CaZn3Ga (I4mm) by r²SCAN => cell length a 4.176 Å, c-axis length 10.69 Å
ordered CdGeP0.5As1.5 (C2), point defect Sb_As (site 1 of 2), substituted fraction x = 1/12 by r²SCAN => cell length a 12.63 Å, unit-cell parameter b 5.975 Å, c-axis length 5.948 Å, doped-site bond distance d_avg, averaged over the 4 nearest neighbours 2.691 Å, atomic volume change ΔΩ/Ω_0 1.447 %
Ba2YB2O6Cl (P21/m), point defect La_Y, substituted fraction x = 1/4 by r²SCAN => cell length a 6.478 Å, unit-cell parameter b 5.328 Å, c-axis length 11.40 Å, doped-site bond distance d_avg, averaged over the 7 nearest neighbours 2.435 Å, atomic volume change ΔΩ/Ω_0 1.889 %
SnGe4Si (Pm), In substituting for Sn (next to 3 Ge and 1 Si), 1 in 4 by r²SCAN => cell length a 7.098 Å, unit-cell parameter b 4.050 Å, c-axis length 10.08 Å, doped-site bond distance d_avg, averaged over the 4 nearest neighbours 2.584 Å, atomic volume change ΔΩ/Ω_0 -0.181 %
ordered AgTe0.5SSe0.5 (Cc), point defect Bi_Te, substituted fraction x = 1/8 by r²SCAN => cell length a 6.989 Å, unit-cell parameter b 11.74 Å, c-axis length 7.839 Å, doped-site bond distance d_avg, averaged over the 3 nearest neighbours 2.621 Å, atomic volume change ΔΩ/Ω_0 -1.751 %
NbPt2 (Immm), point defect In_Nb, substituted fraction x = 1/9 by r²SCAN => cell length a 2.829 Å, unit-cell parameter b 3.950 Å, c-axis length 8.558 Å, doped-site bond distance d_avg, averaged over the 12 nearest neighbours 2.853 Å, atomic volume change ΔΩ/Ω_0 0.762 %
hexagonal Ga2S3, point defect Ge_S (site 3 of 3), substituted fraction x = 1/18 by r²SCAN => cell length a 6.526 Å, c-axis length 18.02 Å, doped-site bond distance d_avg, averaged over the 2 nearest neighbours 2.465 Å, atomic volume change ΔΩ/Ω_0 0.702 %
Nb5V3C3N5 (P3m1), Hf substituting for Nb (site 1 of 5), 20% Hf by r²SCAN => cell length a 2.940 Å, c-axis length 22.26 Å, doped-site bond distance d_avg, averaged over the 6 nearest neighbours 2.269 Å, atomic volume change ΔΩ/Ω_0 1.368 %
Fe4Zn3 (I4/mmm) by GGA-PBEsol => cell length a 2.892 Å, c-axis length 19.97 Å, ρ_calc 8.344 g/cm3, mean NN distance 2.434 Å, minimum interatomic distance 2.357 Å
PdV2Te6, point defect W_V in a sheet, substituted fraction x = 1/6 by GGA-PBEsol => cell length a 3.259 Å, unit-cell parameter b 19.85 Å, out-of-plane distance between the outermost atoms 4.163 Å, relative change in area per atom 0.865 %
Zr3Se2Te4 (P-3m1), Cl substituting for Se, 1 in 8 by r2SCAN+D3(BJ) => cell length a 3.899 Å, c-axis length 19.75 Å, doped-site bond distance d_avg, averaged over the 3 nearest neighbours 2.747 Å, atomic volume change ΔΩ/Ω_0 -0.279 %
Co2FeSi (Fm-3m), In substituting for Co, 1 in 16 by GGA-PBEsol => cell length a 5.609 Å, doped-site bond distance d_avg, averaged over the 8 nearest neighbours 2.576 Å, atomic volume change ΔΩ/Ω_0 3.221 %
A-type Y2O3 (P-3m1) by r²SCAN => cell length a 3.656 Å, c-axis length 5.848 Å
FeCo3Ga4 (P4/mmm) by r²SCAN (remark: doubtful) => cell length a 2.833 Å, c-axis length 11.94 Å
In2GaAl4P7 (Imm2), point defect Tl_In, substituted fraction x = 1/4 by r²SCAN => cell length a 3.954 Å, unit-cell parameter b 27.71 Å, c-axis length 5.609 Å, doped-site bond distance d_avg, averaged over the 4 nearest neighbours 2.572 Å, atomic volume change ΔΩ/Ω_0 0.394 %
Ca6Al2O (C2/m), N substituting for O, 1 in 4 by r²SCAN => cell length a 11.97 Å, unit-cell parameter b 7.082 Å, c-axis length 7.110 Å, doped-site bond distance d_avg, averaged over the 6 nearest neighbours 2.375 Å, atomic volume change ΔΩ/Ω_0 0.828 %